Computed values

With r²SCAN, we obtain for tetragonal La2PtGa10 (space group I4/mmm, No. 139) an electronic density of states near the Fermi level (within about 0.4 eV) of 0.247 states/eV per atom.
With HISS, we obtain for orthorhombic Cr2Au5Si (space group Pbam, No. 55) (remark: not the ground state) an electronic density of states near the Fermi level (within about 0.4 eV) of 0.264 states/eV per atom, a spin polarization ratio near the Fermi energy of 5.15 % and a largest local magnetic moment (spin contribution) of 3.986 μ_B.
Calculations on tetragonal Rh4CoPtAl6 (space group P4/mmm, No. 123) with AM05 yield an electronic density of states near the Fermi level (within about 0.4 eV) of 0.339 states/eV per atom and a largest local magnetic moment (spin contribution) of 0.115 μ_B.
Calculations on orthorhombic gallium monoarsenide (space group Cmcm, No. 63) with GGA-PBEsol yield an electronic density of states near the Fermi level (within about 0.4 eV) of 0.335 states/eV per atom.
With rev-vdW-DF2, we obtain for triclinic C10H6Cl2AuI4N2 (space group P-1, No. 2) (remark: doubtful: the average over energy may be far from the value at the Fermi level itself, and can even change the other way) an electronic density of states near the Fermi level (within about 0.4 eV) of 0.112 states/eV per atom.
With HSE, we obtain for trigonal Sn3Si3C4Ge2 (space group P3m1, No. 156) an electronic density of states near the Fermi level (within about 0.4 eV) of 0.110 states/eV per atom.
With r²SCAN, we obtain for hexagonal Ba5Ga5Sn (space group P-6m2, No. 187) (+3.6% biaxial strain in the (0001) plane, other dimensions held) an electronic density of states near the Fermi level (within about 0.4 eV) of 0.373 states/eV per atom, a strain energy of 15.13 meV/atom and an average of the two in-plane principal stresses (tension taken as positive) of 1.518 GPa.
With r²SCAN, we obtain for cubic Au12Zn3Cu (space group Im-3m, No. 229) (+2.4% biaxial strain in the (001) plane, other dimensions held) (remark: doubtful: the k-mesh, or the interpolation on it, may be too coarse) an electronic density of states near the Fermi level (within about 0.4 eV) of 0.313 states/eV per atom.
Calculations on monoclinic V2Hf2S5Se3 (space group Pm, No. 6) with rev-vdW-DF2 yield an electronic density of states near the Fermi level (within about 0.4 eV) of 0.508 states/eV per atom, a spin polarization ratio near the Fermi energy of 65.75 % and a largest local magnetic moment (spin contribution) of 1.103 μ_B.
Calculations on tetragonal Ir2Co4PtGeSi4 (space group I4mm, No. 107) with GGA-PBEsol yield an electronic density of states near the Fermi level (within about 0.4 eV) of 0.604 states/eV per atom, a spin polarization ratio near the Fermi energy of -15.21 % and a largest local magnetic moment (spin contribution) of 0.564 μ_B.
Calculations on orthorhombic RhIn2 (space group Fmmm, No. 69) with r²SCAN yield an electronic density of states near the Fermi level (within about 0.4 eV) of 0.481 states/eV per atom, a G_Hill of 42.26 GPa, a modulus of elasticity (Hill average) of 111.9 GPa, an energy per atom referenced to the Fm-3m structure of -3.52 meV/atom, a Poisson's ratio from the Hill-averaged bulk and shear moduli of 0.324 and a v_L (polycrystal) of 4.311 km s⁻¹.
With HSE, we obtain for triclinic Al5Ga3P4As4 (space group P1, No. 1) an electronic density of states near the Fermi level (within about 0.4 eV) of 0.217 states/eV per atom.
With r2SCAN+SOC, we obtain for orthorhombic La4PtSeS2 (space group Imma, No. 74) (Imma order with 46% unlike pairs) an electronic density of states near the Fermi level (within about 0.4 eV) of 0.649 states/eV per atom.
With GGA-PBEsol, we obtain for Y5Sn3N8 (space group R-3m) an electronic density of states near the Fermi level (within about 0.4 eV) of 0.435 states/eV per atom, a G_Hill of 72.64 GPa, a modulus of elasticity (Hill average) of 186.0 GPa, a C11 of 235.1 GPa, a C12 of 75.95 GPa and a C13 of 98.13 GPa.
Calculations on tetragonal Pd12AuPb3 (space group P4/mmm, No. 123) with r2SCAN+rVV10 yield an electronic density of states near the Fermi level (within about 0.4 eV) of 0.699 states/eV per atom.
With GGA-PBEsol, we obtain for MnAg4Sn (space group R3m) an electronic density of states near the Fermi level (within about 0.4 eV) of 0.336 states/eV per atom and a largest local magnetic moment (spin contribution) of 4.414 μ_B.
With optPBE-vdW, we obtain for monoclinic NiAlCl6 (space group C2/m, No. 12) (+4.5% biaxial strain in the (100) plane, other dimensions held) an electronic density of states near the Fermi level (within about 0.4 eV) of 0.335 states/eV per atom, a spin polarization ratio near the Fermi energy of 79.45 % and a largest local magnetic moment (spin contribution) of 0.685 μ_B.
Calculations on monoclinic Ti8CoIr (space group P21/m, No. 11) (+0.75% shear strain between [001] and [100]) with GGA-PBEsol yield an electronic density of states near the Fermi level (within about 0.4 eV) of 1.264 states/eV per atom, a strain energy of 0.170 meV/atom and a τ_shear of 0.484 GPa.
With GGA-PBEsol, we obtain for hexagonal Fe2Au3Ge (space group P63/mmc, No. 194) an electronic density of states near the Fermi level (within about 0.4 eV) of 0.760 states/eV per atom, a spin polarization ratio near the Fermi energy of -58.10 % and a largest local magnetic moment (spin contribution) of 2.961 μ_B.
Calculations on MoSi2 (space group Pnma) with optB88-vdW yield an electronic density of states near the Fermi level (within about 0.4 eV) of 0.110 states/eV per atom.
Calculations on cubic silver orthoarsenate (space group P-43n, No. 218) (-3% biaxial strain in the (001) plane, other dimensions held) with r2SCAN-L yield an electronic density of states near the Fermi level (within about 0.4 eV) of 0.271 states/eV per atom.
Calculations on hexagonal Mg12Zn2In3Ga (space group P-6, No. 174) (+1% biaxial strain in the (10-10) plane) with AM05 yield an electronic density of states near the Fermi level (within about 0.4 eV) of 0.396 states/eV per atom.
With r2SCAN+D3(BJ), we obtain for monoclinic W3MoSe4Te4 (space group Pm, No. 6) (-1.5% biaxial strain in the (001) plane) an electronic density of states near the Fermi level (within about 0.4 eV) of 0.243 states/eV per atom, a strain energy of 6.843 meV/atom and an average of the two in-plane principal stresses (tension taken as positive) of -3.058 GPa.
With HSE, we obtain for monoclinic Sc6Zr3SO2 (space group C2/m, No. 12) (+6.75% shear strain between [001] and [010]) an electronic density of states near the Fermi level (within about 0.4 eV) of 0.608 states/eV per atom, a strain energy of 13.68 meV/atom and a τ_shear of 3.437 GPa.
Calculations on orthorhombic TiVO4 (space group Pmc21, No. 26) (+1.5% biaxial strain in the (001) plane, other dimensions held) with GGA-PBEsol yield an electronic density of states near the Fermi level (within about 0.4 eV) of 0.236 states/eV per atom, a spin polarization ratio near the Fermi energy of 70.82 %, a largest local magnetic moment (spin contribution) of 0.970 μ_B, a strain energy of 3.974 meV/atom and an average of the two in-plane principal stresses (tension taken as positive) of 3.161 GPa.
Calculations on tetragonal UPd2Si2 (space group I4/mmm, No. 139) (+3.6% biaxial strain in the (001) plane) with GGA-PBEsol yield an electronic density of states near the Fermi level (within about 0.4 eV) of 1.597 states/eV per atom, a strain energy of 23.62 meV/atom and an average of the two in-plane principal stresses (tension taken as positive) of 5.319 GPa.
Calculations on rhombohedral MgCd2Sn2Se5 (space group R3m, No. 160) (R3m order with 30% unlike pairs) with GGA-PBEsol yield an electronic density of states near the Fermi level (within about 0.4 eV) of 0.083 states/eV per atom and an E − E(R3m order, 20% unlike pairs) of 0.436 meV/atom.
Calculations on trigonal Ba3SrFe2Se9 (space group P3m1, No. 156) (at 6 GPa) with WC (remark: not the ground state) yield an electronic density of states near the Fermi level (within about 0.4 eV) of 0.810 states/eV per atom, a spin polarization ratio near the Fermi energy of -6.39 % and a largest local magnetic moment (spin contribution) of 2.288 μ_B.
With AM05, we obtain for cubic Sb2Ga2PAs3 (space group F-43m, No. 216) an electronic density of states near the Fermi level (within about 0.4 eV) of 0.528 states/eV per atom.
Calculations on orthorhombic CoPd2 (space group Cmcm, No. 63) (spins up-up-down-down) with WC yield an electronic density of states near the Fermi level (within about 0.4 eV) of 1.603 states/eV per atom, a largest local magnetic moment (spin contribution) of 1.987 μ_B and a total energy relative to the calculation initialised with parallel magnetic moments of 192.0 meV per Co atom.
With r²SCAN, we obtain for monoclinic BiInSb2Te6 (space group C2, No. 5) (C2 order with 58% unlike pairs) an electronic density of states near the Fermi level (within about 0.4 eV) of 0.422 states/eV per atom.
With r²SCAN, we obtain for orthorhombic La8IrRuZn6 (space group Cmmm, No. 65) (at 1 GPa) an electronic density of states near the Fermi level (within about 0.4 eV) of 0.703 states/eV per atom.